Simulation summary

Calculations on orthorhombic ordered Mo0.5W0.5O3 (Pma2, no. 28) with MVS (remark: doubtful) yield a conduction-band effective mass of 0.45 m_e.

Calculations on B1 magnesium selenide with r2SCAN meta-GGA yield a direction-averaged lattice contribution to the thermal conductivity at room temperature of 11.64 W/(m·K) and a κl,avg (300 K, no isotope scattering) of 12.03 W/(m·K).

With HSE06 hybrid DFT, we obtain for SrAgI2Br (C2) a volume of 37 A^3/atom.

With r2SCAN meta-GGA, we obtain for tetragonal TaVIr6Al4 (I4/mmm, no. 139) (ε_[001] = -1.2%, uniaxial) a frequency of the lowest Γ-point optical mode (negative values denote imaginary frequencies) of 88.18 1/cm.

Calculations on trigonal selenium (P3121, no. 152) (+0.75% shear deformation between [11-20] and [0001]) with vdW-DF2 yield an E_strain of 0.095 meV per atom and a σ_shear of 0.130 GPa.

Calculations on monoclinic FrRbAg2TeSe (C2/m, no. 12) with HSE06 hybrid DFT yield a calculated energy gap of 1.1 eV.

With HSE06+BSE, we obtain for Cs2CdO2 (I4/mmm) a ground-state direct-exciton binding energy of 1.252 eV and an optical gap (lowest bright exciton) of 2.504 eV.

Calculations on triclinic SnPbGeCSi8 (P1, no. 1) with AM05 yield a mean density of states in a window of roughly ±0.4 eV centred on EF of 0.132 states/eV per atom.